{"compound": "Cd4Hg3S6Se", "space_group": "No. 1", "system": "tellurium dopant on a sulfur site (site 6 of 6), 1/12 substitution", "method": "PET-OMat-S (machine-learned potential)", "substitution energy [eV]": 0.33}
{"compound": "Ba5V5O14 (barium vanadium oxide)", "space_group": "No. 164", "system": "titanium dopant on a vanadium site (site 2 of 3), 1/5 substitution", "method": "LDA", "remark": "doubtful: it includes the strain energy of another functional's geometry", "substitution energy [eV]": -1.72}
{"compound": "intermetallic Ca2Pd3Zn", "space_group": "No. 166", "system": "yttrium dopant on a calcium site, 1/8 substitution", "method": "PBEsol", "substitution energy [eV]": -0.28}
{"compound": "bismuth oxyselenide", "space_group": "No. 139", "system": "zinc dopant on a bismuth site, 1/10 substitution", "method": "MACE-MPA-0+D3(BJ) (machine-learned potential)", "substitution energy [eV]": 1.10}
{"compound": "Cs3TeO3F3", "space_group": "No. 146", "system": "chlorine dopant on a fluorine site, 1/9 substitution", "method": "SevenNet-0+D3(BJ) (machine-learned potential)", "substitution energy [eV]": 1.81}
{"compound": "TlCr5Se8 (thallium chromium selenide)", "space_group": "No. 2", "system": "nickel dopant on a chromium site (site 1 of 3), 1/10 substitution", "method": "HSE06", "substitution energy [eV]": 1.24}
{"compound": "CaCu2Si", "space_group": "P63/mmc", "system": "Ag substituting for Cu, 1 in 16", "method": "HSE06", "substitution energy [eV]": 0.50}
{"compound": "In3Ga3As4Sb2", "space_group": "No. 25", "system": "phosphorus dopant on an antimony site (next to 4 In), 1/4 substitution", "method": "SevenNet-0 (machine-learned potential)", "substitution energy [eV]": -0.27}